Relaxed structures from a DFT study of Au on B's site at the B core of the 30° Shockley partial in BAs (F-43m)

They can include metastable forms and reference structures, such as a clean host or a free molecule. Learned potentials proposed many of the starting structures, and made any amorphous part.

The defect in the dipole's cell (As288AuB287), relaxed in r2SCAN:
576
Lattice="18.0959 -16.6167 0.8433 17.1672 16.6167 -0.6945 0 0 13.5337" pbc="T T T"
As 10.553 7.945 -0.266
B 12.529 8.628 -0.17
B 24.257 8.644 -0.207
As 12.545 10.71 -0.155
B 14.58 3.104 -0.052
As 14.529 5.175 -0.111
As 20.401 5.177 -0.084
B 16.484 5.864 -0.088
B 22.339 5.876 -0.126
As 16.465 7.936 -0.104
As 22.319 7.938 -0.142
B 18.42 8.624 -0.098
As 18.424 10.695 -0.079
B 14.52 11.397 -0.091
B 20.376 11.383 -0.097
As 18.512 2.413 -0.01
B 20.448 3.109 -0.032
As 14.568 13.475 -0.03
As 20.402 13.454 -0.044
B 16.543 14.167 0
As 16.664 -0.351 0.095
B 12.799 0.334 0.081
B 18.593 0.342 0.079
B 22.654 -2.417 0.233
As 10.906 -0.385 0.153
B 10.939 -2.468 0.257
As 24.706 -5.868 0.382
B 9.05 -5.297 0.402
As 9.052 -3.279 0.397
As 26.696 -3.04 0.421
As 7.088 -5.931 0.501
B 26.681 -5.146 0.471
B 5.175 -2.471 0.606
B 28.774 -2.469 0.687
As 5.226 -0.371 0.739
As 29.058 -0.453 0.805
B 3.343 0.352 0.822
As 34.759 -0.355 0.97
B 32.832 0.354 1.003
As 3.545 2.435 1.003
B 5.551 3.11 1.08
As 5.593 5.188 1.156
B 29.146 3.261 1.266
As 29.169 5.283 1.308
B 7.579 5.85 1.321
As 27.221 2.68 1.443
B 9.564 8.655 1.392
As 9.649 2.365 1.5
As 11.565 5.168 1.497
B 25.254 5.917 1.453
As 13.518 7.939 1.539
As 25.239 7.965 1.457
B 11.609 3.09 1.566
B 23.368 3.123 1.603
As 17.472 5.173 1.615
As 23.326 5.193 1.553
B 13.531 5.862 1.559
B 19.418 5.864 1.606
As 19.397 7.932 1.59
B 15.482 8.628 1.581
B 21.343 8.622 1.561
As 15.493 10.704 1.602
As 21.341 10.684 1.576
B 17.456 11.392 1.621
As 8.094 -0.562 1.746
As 15.577 2.411 1.666
As 21.44 2.42 1.661
B 17.522 3.103 1.667
As 17.497 13.466 1.679
B 19.455 14.162 1.673
As 15.788 -14.169 1.842
B 17.748 -13.475 1.837
As 13.748 -0.36 1.807
As 19.6 -0.35 1.774
B 9.904 0.314 1.811
B 15.678 0.341 1.776
B 21.532 0.348 1.752
As 17.795 -11.403 1.901
B 13.935 -10.66 1.948
B 19.756 -10.717 1.921
As 19.773 -8.644 1.949
B 15.873 -7.929 1.943
As 15.855 -5.867 1.934
B 17.799 -5.18 1.925
As 17.753 -3.112 1.878
B 13.838 -2.43 1.888
B 19.697 -2.421 1.878
As 25.291 -0.415 1.851
As 13.932 -8.612 1.972
B 21.734 -7.964 1.993
As 21.724 -5.892 1.978
B 11.945 -5.206 1.99
B 23.68 -5.212 2.041
As 11.914 -3.14 1.95
As 23.638 -3.145 1.969
B 25.588 -2.44 2.034
As 25.692 -8.668 2.141
B 10.023 -7.975 2.078
As 10.015 -5.926 2.086
B 8.069 -2.567 2.079
As 27.671 -5.863 2.212
B 6.116 -5.25 2.214
As 6.128 -3.199 2.249
B 29.657 -5.205 2.373
As 29.701 -3.125 2.434
B 6.346 0.318 2.408
Au 27.463 0.369 2.354
B 31.693 -2.442 2.515
As 2.382 -0.361 2.495
B 0.464 0.351 2.539
As 31.819 -0.35 2.675
B 29.897 0.388 2.709
As 6.555 2.385 2.765
As 30.065 2.485 2.899
B 28.172 5.93 3.033
B 8.578 3.027 3.094
As 8.578 5.135 3.058
As 10.553 7.946 3.119
B 26.221 3.295 3.151
As 26.205 5.3 3.154
B 10.555 5.849 3.152
As 22.322 7.937 3.24
B 12.529 8.63 3.215
B 24.264 8.634 3.175
As 12.542 10.714 3.233
As 12.621 2.401 3.308
As 24.34 2.449 3.297
B 14.575 3.101 3.333
B 20.453 3.107 3.348
As 14.526 5.173 3.272
As 20.405 5.176 3.297
B 16.483 5.863 3.295
B 22.345 5.874 3.254
As 16.465 7.935 3.277
B 18.421 8.624 3.283
As 18.428 10.697 3.301
B 14.517 11.399 3.294
B 20.382 11.386 3.284
As 20.416 13.458 3.334
As 18.517 2.413 3.371
As 14.562 13.477 3.359
B 16.535 14.168 3.385
As 18.7 -14.176 3.516
B 20.677 -13.478 3.544
As 16.68 -0.351 3.474
As 22.444 -0.346 3.497
B 12.742 0.333 3.484
B 18.612 0.342 3.458
B 24.328 0.351 3.472
B 14.843 -13.454 3.563
As 14.879 -11.384 3.62
As 20.73 -11.407 3.614
B 16.83 -10.703 3.605
As 16.841 -8.632 3.631
B 18.794 -7.948 3.637
As 18.779 -5.877 3.627
B 14.869 -5.186 3.627
As 14.827 -3.119 3.582
As 20.687 -3.121 3.598
B 10.926 -2.456 3.644
B 16.762 -2.422 3.557
B 22.633 -2.422 3.622
As 10.81 -0.392 3.557
B 22.707 -10.728 3.678
As 11.005 -8.643 3.746
As 22.728 -8.647 3.702
B 12.946 -7.943 3.679
As 12.931 -5.883 3.671
B 20.733 -5.193 3.651
B 24.703 -7.963 3.8
As 24.702 -5.871 3.769
B 9.026 -5.234 3.79
As 9.014 -3.168 3.788
As 26.674 -3.049 3.811
As 7.087 -5.928 3.883
B 26.679 -5.151 3.863
B 5.205 -2.476 3.985
B 28.714 -2.41 4.131
As 5.341 -0.39 4.095
B 3.414 0.342 4.173
As 34.732 -0.353 4.356
B 32.799 0.359 4.399
As 3.559 2.428 4.376
As 28.93 -0.349 4.488
B 27.126 0.564 4.485
B 5.558 3.104 4.452
As 5.598 5.185 4.534
B 29.124 3.195 4.651
As 29.14 5.244 4.696
B 7.582 5.849 4.702
As 27.185 2.561 4.798
B 9.565 8.654 4.778
As 9.624 2.355 4.889
As 11.56 5.162 4.881
As 23.32 5.198 4.944
B 13.529 5.857 4.942
B 25.243 5.938 4.87
As 13.518 7.935 4.92
As 25.234 7.978 4.861
B 21.342 8.619 4.942
As 15.581 2.411 5.046
B 11.597 3.081 4.951
B 17.523 3.103 5.048
B 23.358 3.128 4.989
As 17.473 5.173 4.996
B 19.419 5.863 4.987
As 19.396 7.93 4.971
B 15.484 8.625 4.963
As 15.497 10.7 4.982
As 21.338 10.681 4.959
B 17.46 11.391 5.001
B 19.463 14.162 5.048
As 25.421 -0.309 5.141
B 15.688 0.341 5.146
As 21.43 2.42 5.053
As 17.504 13.466 5.055
As 15.778 -14.167 5.232
B 17.742 -13.473 5.225
As 13.765 -0.36 5.171
As 19.574 -0.352 5.183
B 9.799 0.301 5.247
B 21.49 0.346 5.171
As 17.793 -11.4 5.287
B 13.915 -10.692 5.334
B 19.757 -10.712 5.306
As 19.776 -8.638 5.333
B 15.864 -7.942 5.329
As 15.847 -5.875 5.32
B 17.793 -5.186 5.311
As 11.917 -3.141 5.327
As 17.746 -3.116 5.265
B 13.842 -2.43 5.266
B 19.688 -2.424 5.268
As 13.919 -8.63 5.358
B 21.741 -7.953 5.378
As 10.016 -5.927 5.45
As 21.733 -5.875 5.363
B 11.947 -5.206 5.369
B 23.697 -5.18 5.425
As 23.663 -3.099 5.359
B 25.624 -2.369 5.416
As 25.694 -8.669 5.525
B 10.022 -7.973 5.452
B 8.043 -2.56 5.545
As 27.672 -5.863 5.599
B 6.112 -5.255 5.601
As 6.115 -3.207 5.647
B 29.658 -5.202 5.761
As 29.693 -3.12 5.835
As 2.412 -0.361 5.849
B 6.236 0.336 5.845
B 31.691 -2.436 5.905
As 8.037 -0.557 5.908
B 0.491 0.352 5.894
As 31.823 -0.342 6.098
B 29.901 0.404 6.21
As 6.531 2.397 6.159
As 30.041 2.479 6.316
As 8.574 5.137 6.444
B 28.168 5.92 6.421
B 8.569 3.032 6.481
As 26.226 5.237 6.533
B 10.554 5.848 6.536
As 10.555 7.943 6.501
B 26.246 3.171 6.556
B 22.336 5.877 6.639
As 22.317 7.94 6.625
B 12.531 8.626 6.595
B 24.254 8.65 6.562
As 12.549 10.708 6.611
As 12.631 2.402 6.687
As 24.337 2.447 6.685
B 14.581 3.102 6.713
B 20.444 3.11 6.735
As 14.53 5.172 6.654
As 20.398 5.178 6.683
B 16.485 5.863 6.677
As 16.467 7.934 6.66
B 18.421 8.623 6.666
As 18.427 10.694 6.684
B 14.525 11.393 6.673
B 20.378 11.383 6.667
As 14.576 13.469 6.734
As 20.404 13.454 6.718
B 12.8 0.333 6.847
B 24.453 0.378 6.822
As 18.509 2.413 6.757
B 16.552 14.166 6.762
As 18.712 -14.175 6.893
B 20.686 -13.479 6.92
B 16.755 -2.423 6.944
As 10.906 -0.385 6.92
As 16.659 -0.353 6.865
As 22.522 -0.339 6.863
B 18.585 0.341 6.852
B 14.831 -13.462 6.954
As 14.873 -11.393 7.009
As 20.736 -11.406 6.993
B 16.827 -10.706 6.989
As 16.84 -8.635 7.015
B 18.794 -7.947 7.021
As 18.782 -5.875 7.011
B 14.863 -5.188 7.011
B 20.737 -5.186 7.034
As 14.82 -3.119 6.967
As 20.693 -3.113 6.981
B 10.939 -2.468 7.023
B 22.644 -2.412 7.008
B 22.712 -10.729 7.059
As 10.996 -8.642 7.129
As 22.732 -8.644 7.084
B 12.94 -7.948 7.063
As 12.924 -5.885 7.055
B 24.706 -7.957 7.182
As 24.707 -5.86 7.152
B 9.05 -5.297 7.168
B 26.681 -5.139 7.244
As 9.052 -3.278 7.163
As 26.684 -3.026 7.201
As 7.086 -5.927 7.268
B 5.176 -2.47 7.369
B 28.709 -2.378 7.525
As 5.229 -0.37 7.498
B 3.349 0.354 7.579
As 34.789 -0.356 7.723
B 32.878 0.354 7.765
As 3.549 2.436 7.766
B 5.553 3.111 7.845
As 28.856 -0.291 7.896
As 5.595 5.189 7.922
B 29.116 3.195 8.06
As 29.138 5.243 8.089
B 7.581 5.852 8.087
B 25.243 5.935 8.228
As 25.233 7.978 8.227
B 9.568 8.654 8.157
As 9.649 2.364 8.266
As 27.18 2.54 8.268
B 11.61 3.089 8.333
As 11.566 5.166 8.263
As 23.318 5.201 8.323
B 13.533 5.857 8.323
As 13.522 7.931 8.301
B 15.486 8.624 8.346
B 21.341 8.623 8.327
As 21.34 10.686 8.342
As 15.577 2.411 8.434
As 21.431 2.423 8.433
B 17.521 3.104 8.435
B 23.355 3.133 8.376
As 17.471 5.174 8.382
B 19.417 5.865 8.373
As 19.396 7.933 8.356
As 15.5 10.698 8.365
B 17.462 11.39 8.385
As 17.506 13.463 8.441
B 19.463 14.162 8.436
As 8.093 -0.561 8.511
As 19.59 -0.349 8.55
B 15.676 0.341 8.546
B 21.516 0.35 8.531
As 15.8 -14.171 8.609
B 17.756 -13.471 8.602
As 17.749 -3.114 8.647
B 19.692 -2.422 8.649
As 13.747 -0.36 8.575
As 25.391 -0.295 8.564
B 9.904 0.314 8.577
As 17.8 -11.4 8.668
B 13.915 -10.692 8.721
B 19.761 -10.712 8.687
As 13.919 -8.631 8.742
As 19.778 -8.637 8.716
B 15.865 -7.942 8.711
As 15.849 -5.875 8.702
As 21.735 -5.873 8.745
B 17.794 -5.184 8.693
As 11.913 -3.14 8.718
As 23.665 -3.096 8.745
B 13.837 -2.431 8.656
B 10.02 -7.971 8.847
B 21.743 -7.951 8.76
B 11.944 -5.206 8.758
B 23.699 -5.176 8.809
B 8.067 -2.565 8.845
B 25.62 -2.361 8.804
As 25.695 -8.665 8.907
As 10.014 -5.924 8.853
B 27.167 0.581 8.943
As 27.679 -5.862 8.975
B 6.114 -5.244 8.98
As 6.127 -3.195 9.015
B 29.668 -5.204 9.131
As 29.714 -3.121 9.194
B 6.344 0.318 9.173
B 31.719 -2.443 9.275
As 2.402 -0.361 9.254
B 0.495 0.351 9.294
As 31.924 -0.356 9.432
B 30.046 0.351 9.491
As 6.555 2.385 9.532
As 30.089 2.457 9.681
As 8.579 5.134 9.824
B 28.169 5.932 9.802
B 8.578 3.026 9.86
B 26.213 3.297 9.922
As 26.206 5.304 9.908
B 10.555 5.847 9.918
As 10.555 7.943 9.883
B 24.259 8.648 9.941
As 14.526 5.172 10.039
B 22.341 5.878 10.025
As 16.466 7.935 10.045
As 22.319 7.942 10.009
B 12.534 8.619 9.973
As 12.554 10.696 9.985
As 12.621 2.401 10.075
As 18.516 2.414 10.141
As 24.332 2.461 10.07
B 14.575 3.101 10.1
B 20.451 3.11 10.12
As 20.402 5.179 10.067
B 16.483 5.863 10.063
B 18.421 8.625 10.052
As 18.428 10.697 10.07
B 14.527 11.389 10.056
B 20.382 11.387 10.052
As 14.581 13.465 10.116
As 20.417 13.459 10.102
B 16.552 14.165 10.147
As 16.679 -0.351 10.245
B 18.61 0.343 10.23
B 24.371 0.369 10.207
As 18.712 -14.174 10.28
B 14.857 -13.461 10.328
B 20.684 -13.476 10.309
As 14.826 -3.119 10.349
B 16.761 -2.422 10.326
As 10.809 -0.391 10.324
As 22.482 -0.337 10.254
B 12.74 0.333 10.252
As 14.883 -11.391 10.389
As 20.736 -11.403 10.379
B 16.833 -10.703 10.37
B 22.711 -10.724 10.444
As 16.843 -8.633 10.397
B 12.944 -7.944 10.445
B 18.796 -7.945 10.403
As 12.93 -5.884 10.437
As 18.783 -5.874 10.393
B 14.868 -5.186 10.394
B 20.738 -5.186 10.417
As 20.694 -3.114 10.365
B 10.925 -2.455 10.411
B 22.643 -2.409 10.392
As 11.003 -8.642 10.512
As 22.733 -8.641 10.468
As 24.713 -5.859 10.533
B 24.707 -7.956 10.565
As 7.083 -5.918 10.649
B 9.024 -5.23 10.557
B 26.691 -5.144 10.62
As 9.013 -3.165 10.555
As 26.707 -3.036 10.571
B 5.205 -2.475 10.754
B 27.25 0.572 10.776
B 28.751 -2.405 10.878
As 5.342 -0.389 10.865
B 3.415 0.343 10.944
As 34.788 -0.357 11.113
As 29.026 -0.324 11.116
B 32.891 0.354 11.143
As 3.56 2.428 11.144
B 5.558 3.104 11.219
As 5.598 5.185 11.3
B 29.145 3.201 11.403
As 27.225 2.527 11.495
As 29.15 5.248 11.458
B 7.582 5.848 11.468
B 9.566 8.652 11.54
As 11.559 5.162 11.649
B 25.244 5.95 11.619
As 25.233 7.985 11.616
As 9.622 2.355 11.656
B 11.596 3.081 11.719
As 23.323 5.201 11.712
B 13.528 5.858 11.71
As 13.517 7.936 11.687
As 19.395 7.932 11.74
B 15.483 8.625 11.732
B 21.34 8.621 11.712
As 21.337 10.682 11.729
As 25.552 -0.282 11.823
As 15.58 2.412 11.815
As 21.437 2.423 11.822
B 17.523 3.105 11.817
B 23.363 3.13 11.766
As 17.472 5.174 11.765
B 19.418 5.865 11.756
As 15.496 10.7 11.751
B 17.46 11.391 11.771
As 17.503 13.466 11.826
B 19.463 14.162 11.819
As 13.764 -0.359 11.938
As 19.593 -0.349 11.947
B 15.687 0.342 11.915
B 21.519 0.35 11.929
As 15.803 -14.169 11.994
B 17.756 -13.468 11.989
As 17.75 -3.113 12.03
B 13.841 -2.429 12.033
B 19.693 -2.421 12.032
B 9.797 0.302 12.015
As 17.801 -11.397 12.052
B 13.922 -10.687 12.098
B 19.762 -10.709 12.072
As 13.923 -8.627 12.123
As 19.78 -8.634 12.099
B 15.867 -7.939 12.094
B 21.745 -7.949 12.143
As 15.85 -5.873 12.086
As 21.741 -5.869 12.127
B 11.947 -5.204 12.134
B 17.796 -5.183 12.076
As 11.917 -3.139 12.093
As 23.685 -3.086 12.12
B 10.022 -7.968 12.215
As 10.016 -5.924 12.214
B 23.708 -5.171 12.189
B 25.655 -2.354 12.166
As 25.695 -8.67 12.289
B 8.042 -2.56 12.314
As 27.676 -5.867 12.358
B 6.111 -5.254 12.37
As 6.114 -3.206 12.417
B 29.673 -5.231 12.5
As 29.726 -3.169 12.553
As 2.412 -0.361 12.627
B 6.234 0.336 12.616
B 31.713 -2.444 12.652
As 8.034 -0.557 12.678
B 0.492 0.35 12.674
As 31.898 -0.347 12.793
B 30.006 0.389 12.805
As 6.529 2.397 12.927
As 30.059 2.474 13.063
B 8.567 3.032 13.248
As 8.573 5.137 13.211
B 28.178 5.931 13.176
B 26.27 3.182 13.268
As 26.235 5.241 13.26
B 10.552 5.849 13.303
As 24.371 2.445 13.45
As 12.63 2.403 13.454
As 22.569 -0.34 13.616
B 24.542 0.379 13.559
As 18.712 -14.176 13.662
B 14.84 -13.46 13.71
B 20.686 -13.48 13.689
As 14.822 -3.117 13.733
As 20.699 -3.111 13.742
B 16.758 -2.422 13.709
As 14.881 -11.386 13.771
As 20.735 -11.407 13.761
B 16.832 -10.703 13.753
B 22.711 -10.731 13.826
As 16.843 -8.631 13.781
As 22.731 -8.648 13.85
B 12.944 -7.941 13.827
B 18.797 -7.945 13.786
As 12.926 -5.881 13.82
As 18.785 -5.873 13.776
B 14.866 -5.184 13.777
B 20.741 -5.186 13.799
As 10.999 -8.635 13.89
B 24.705 -7.962 13.947
